Calculated properties

| compound | symmetry | functional | result |
|---|---|---|---|
| Mg₄AuHg₃ | P4/mmm, no. 123 | r2SCAN meta-GGA | magnetic moment per atom 0.00 μB per atom |
| K₂PbIn₂O₆ | C2/m, no. 12 | r2SCAN meta-GGA | bulk modulus B0 76 GPa |
| GaRuO₄ | P2/c, no. 13 | r2SCAN meta-GGA | bulk modulus B0 223 GPa |
| Gd₃InN | Pm3̄m, no. 221 | r²SCAN+rVV10 | bulk modulus B0 89 GPa |